First-principles data

r²SCAN+rVV10 predicts that Ni4Co2PdSe12 (No. 12) has a nickel 3d density of states at the Fermi energy per eV per nickel atom of 0.37, a cobalt 3d density of states at the Fermi energy per eV per cobalt atom of 0.40, a palladium 4d density of states at the Fermi energy per eV per palladium atom of 0.41 and a selenium 4p density of states at the Fermi energy per eV per selenium atom of 0.39.
r²SCAN predicts that Mg5RhAu2In2 (P4/mbm) has a rhodium 4d density of states at the Fermi energy per eV per rhodium atom of 0.43, a gold 5d density of states at the Fermi energy per eV per gold atom of 0.046, an indium 5s density of states at the Fermi energy per eV per indium atom of 0.089 and an indium 5p density of states at the Fermi energy per eV per indium atom of 0.60.
r²SCAN gives Ca5ScZn6 (No. 65) a calcium 3d density of states at the Fermi energy per eV per calcium atom of 0.58, a scandium 3d density of states at the Fermi energy per eV per scandium atom of 1.09 and a zinc 3d density of states at the Fermi energy per eV per zinc atom of 0.006.
r²SCAN+rVV10 predicts that MnTaS4 (No. 10) has a manganese 3d density of states at the Fermi energy per eV per manganese atom of 0.31, a tantalum 5d density of states at the Fermi energy per eV per tantalum atom of 0.62 and a sulfur 3p density of states at the Fermi energy per eV per sulfur atom of 0.17.
r²SCAN gives MgCu2Zn9 (No. 191) a copper 3d density of states at the Fermi energy per eV per copper atom of 0.045 and a zinc 3d density of states at the Fermi energy per eV per zinc atom of 0.005.
r²SCAN predicts that Y3Mg2Ag (No. 123) has an yttrium 4d density of states at the Fermi energy per eV per yttrium atom of 1.08 and a silver 4d density of states at the Fermi energy per eV per silver atom of 0.058.
r²SCAN gives FeBe12 (I4/mmm) an iron 3d density of states at the Fermi energy per eV per iron atom of 0.98.
r²SCAN gives HfZr2Pd (No. 123) a hafnium 5d density of states at the Fermi energy per eV per hafnium atom of 0.58, a zirconium 4d density of states at the Fermi energy per eV per zirconium atom of 0.99 and a palladium 4d density of states at the Fermi energy per eV per palladium atom of 0.23.
r²SCAN gives SmNiSi3 (No. 65) a samarium 5d density of states at the Fermi energy per eV per samarium atom of 0.42, a nickel 3d density of states at the Fermi energy per eV per nickel atom of 0.25 and a silicon 3p density of states at the Fermi energy per eV per silicon atom of 0.14.
r²SCAN gives V3AuC (No. 221) a vanadium 3d density of states at the Fermi energy per eV per vanadium atom of 0.46, a gold 5d density of states at the Fermi energy per eV per gold atom of 0.063 and a carbon 2p density of states at the Fermi energy per eV per carbon atom of 0.017.
r²SCAN gives VRh2Pt (No. 40) a vanadium 3d density of states at the Fermi energy per eV per vanadium atom of 0.72, a rhodium 4d density of states at the Fermi energy per eV per rhodium atom of 0.83 and a platinum 5d density of states at the Fermi energy per eV per platinum atom of 0.55.
r²SCAN predicts that TiMoAs (No. 189) has a titanium 3d density of states at the Fermi energy per eV per titanium atom of 0.39, a molybdenum 4d density of states at the Fermi energy per eV per molybdenum atom of 0.54, an arsenic 4s density of states at the Fermi energy per eV per arsenic atom of 0.009 and an arsenic 4p density of states at the Fermi energy per eV per arsenic atom of 0.072.
r²SCAN gives Ba5PdAu (No. 15) a barium 5d density of states at the Fermi energy per eV per barium atom of 0.54, a palladium 4d density of states at the Fermi energy per eV per palladium atom of 0.039 and a gold 5d density of states at the Fermi energy per eV per gold atom of 0.020.
r²SCAN gives Hf2Ru5GeB2 (No. 127) a hafnium 5d density of states at the Fermi energy per eV per hafnium atom of 0.28, a ruthenium 4d density of states at the Fermi energy per eV per ruthenium atom of 0.46, a germanium 4s density of states at the Fermi energy per eV per germanium atom of 0.006, a germanium 4p density of states at the Fermi energy per eV per germanium atom of 0.11 and a boron 2p density of states at the Fermi energy per eV per boron atom of 0.071.
r²SCAN predicts that La3Cu2In3 (C2/m) has a lanthanum 5d density of states at the Fermi energy per eV per lanthanum atom of 1.22, a lanthanum 4f density of states at the Fermi energy per eV per lanthanum atom of 0.11, a copper 3d density of states at the Fermi energy per eV per copper atom of 0.15, an indium 5s density of states at the Fermi energy per eV per indium atom of 0.045 and an indium 5p density of states at the Fermi energy per eV per indium atom of 0.59.
r²SCAN predicts that MnNiP4 (No. 10) has a manganese 3d density of states at the Fermi energy per eV per manganese atom of 0.22, a nickel 3d density of states at the Fermi energy per eV per nickel atom of 0.12 and a phosphorus 3p density of states at the Fermi energy per eV per phosphorus atom of 0.058.
r²SCAN predicts that BiSc4TeSe2 (No. 10) has a bismuth 6s density of states at the Fermi energy per eV per bismuth atom of 0.005, a bismuth 6p density of states at the Fermi energy per eV per bismuth atom of 0.11, a scandium 3d density of states at the Fermi energy per eV per scandium atom of 0.90, a tellurium 5s density of states at the Fermi energy per eV per tellurium atom of 0.005, a tellurium 5p density of states at the Fermi energy per eV per tellurium atom of 0.063 and a selenium 4p density of states at the Fermi energy per eV per selenium atom of 0.037.
r²SCAN+U+rVV10 gives Tl4CrBr7 (C2/m) a thallium 6s density of states at the Fermi energy per eV per thallium atom of 0.13, a thallium 6p density of states at the Fermi energy per eV per thallium atom of 0.008, a chromium 3d density of states at the Fermi energy per eV per chromium atom of 0.29 and a bromine 4p density of states at the Fermi energy per eV per bromine atom of 0.15.
r²SCAN gives Mg3Rh13 (No. 38) a rhodium 4d density of states at the Fermi energy per eV per rhodium atom of 1.26.
r²SCAN gives Li2La3Pb4 (No. 12) a lanthanum 5d density of states at the Fermi energy per eV per lanthanum atom of 0.77, a lanthanum 4f density of states at the Fermi energy per eV per lanthanum atom of 0.060, a lead 6s density of states at the Fermi energy per eV per lead atom of 0.016 and a lead 6p density of states at the Fermi energy per eV per lead atom of 0.28.
r²SCAN predicts that Sc4RuRh3 (Pmmm) has a scandium 3d density of states at the Fermi energy per eV per scandium atom of 0.25, a ruthenium 4d density of states at the Fermi energy per eV per ruthenium atom of 0.21 and a rhodium 4d density of states at the Fermi energy per eV per rhodium atom of 0.13.
r²SCAN predicts that Y3Co8 (No. 229) has an yttrium 4d density of states at the Fermi energy per eV per yttrium atom of 0.36 and a cobalt 3d density of states at the Fermi energy per eV per cobalt atom of 0.46.
r²SCAN predicts that RhIrZn4Ge2 (No. 187) has a rhodium 4d density of states at the Fermi energy per eV per rhodium atom of 0.25, an iridium 5d density of states at the Fermi energy per eV per iridium atom of 0.24, a zinc 3d density of states at the Fermi energy per eV per zinc atom of 0.006, a germanium 4s density of states at the Fermi energy per eV per germanium atom of 0.037 and a germanium 4p density of states at the Fermi energy per eV per germanium atom of 0.26.
r²SCAN predicts that Pt6GaSn (No. 123) has a platinum 5d density of states at the Fermi energy per eV per platinum atom of 0.63, a gallium 4s density of states at the Fermi energy per eV per gallium atom of 0.002, a gallium 4p density of states at the Fermi energy per eV per gallium atom of 0.010, a tin 5s density of states at the Fermi energy per eV per tin atom of 0.001 and a tin 5p density of states at the Fermi energy per eV per tin atom of 0.011.
r²SCAN gives PbRe2O6 (No. 166) a lead 6s density of states at the Fermi energy per eV per lead atom of 0.002, a lead 6p density of states at the Fermi energy per eV per lead atom of 0.093, a rhenium 5d density of states at the Fermi energy per eV per rhenium atom of 0.77 and an oxygen 2p density of states at the Fermi energy per eV per oxygen atom of 0.12.
r²SCAN gives Ca8PdAu2 (Cm) a calcium 3d density of states at the Fermi energy per eV per calcium atom of 0.53, a palladium 4d density of states at the Fermi energy per eV per palladium atom of 0.080 and a gold 5d density of states at the Fermi energy per eV per gold atom of 0.038.
r²SCAN predicts that Cu5Au6Sb (P2/m) has a copper 3d density of states at the Fermi energy per eV per copper atom of 0.10, a gold 5d density of states at the Fermi energy per eV per gold atom of 0.085, an antimony 5s density of states at the Fermi energy per eV per antimony atom of 0.062 and an antimony 5p density of states at the Fermi energy per eV per antimony atom of 0.51.
r²SCAN+U gives CaCuMg6O8 (P4/mmm) a calcium 3d density of states at the Fermi energy per eV per calcium atom of 0.002, a copper 3d density of states at the Fermi energy per eV per copper atom of 0.38 and an oxygen 2p density of states at the Fermi energy per eV per oxygen atom of 0.029.
r²SCAN gives Ti5Sb8 (I4122) a titanium 3d density of states at the Fermi energy per eV per titanium atom of 0.93, an antimony 5s density of states at the Fermi energy per eV per antimony atom of 0.009 and an antimony 5p density of states at the Fermi energy per eV per antimony atom of 0.10.
r²SCAN predicts that Fe3RhIr6 (No. 11) has an iron 3d density of states at the Fermi energy per eV per iron atom of 0.49, a rhodium 4d density of states at the Fermi energy per eV per rhodium atom of 0.79 and an iridium 5d density of states at the Fermi energy per eV per iridium atom of 0.74.
r²SCAN predicts that YAl (No. 63) has an yttrium 4d density of states at the Fermi energy per eV per yttrium atom of 0.89 and an aluminum 3p density of states at the Fermi energy per eV per aluminum atom of 0.34.
r²SCAN+rVV10 gives C16H4AgCl4N8 (I41/a) a silver 4d density of states at the Fermi energy per eV per silver atom of 0.31, a carbon 2p density of states at the Fermi energy per eV per carbon atom of 0.098, a nitrogen 2p density of states at the Fermi energy per eV per nitrogen atom of 0.31, a hydrogen 1s density of states at the Fermi energy per eV per hydrogen atom of 0.00 and a chlorine 3p density of states at the Fermi energy per eV per chlorine atom of 0.065.